First-principles data

* yttrium monoaluminate [R32]: DFT-PBE calculated smallest direct gap 4.748 eV
* zinc monosulfide [P3m1], -2.4% uniaxial deformation along [0001]: DFT-PBE calculated smallest direct gap 2.183 eV [experimental value: unstrained ZnS (zinc blende, F-43m): band gap = 3.7 eV]
* Cu3TeS3Cl [R3m]: DFT-HSE06 calculated smallest direct gap 1.858 eV
* Sb2SeTe2, two-dimensional crystal, in-plane strain: +1%, biaxial: HSE06@PBE calculated smallest direct gap 1.227 eV